Computed values

r2SCAN+U predicts that Mn7O14Si3 (space group P21) has a magnetization M of 0.0 μ_B/atom.
r2SCAN+U+rVV10 gives Br2Co5O12Te4 (space group C2/c) a magnetization M of 0.0 μ_B/atom.
r2SCAN+U predicts that EuGe2VO7 (space group C2) has a magnetization M of 0.7 μ_B/atom.
r²SCAN predicts that F9NaRb3Zn2 (space group P-3m1) has a magnetization M of 0.1 μ_B/atom.
r²SCAN gives As2Co2Y (space group I4/mmm) a magnetization M of 0.3 μ_B/atom.
r²SCAN predicts that Gd3LaS6 (space group P21/m) has a magnetization M of 0.0 μ_B/atom.
r2SCAN+rVV10 gives CuH10O16P4 (space group P-1) a magnetization M of 0.0 μ_B/atom.
r2SCAN+U predicts that MgMn8Si10O30 (space group P1) has a magnetization M of 0.2 μ_B/atom.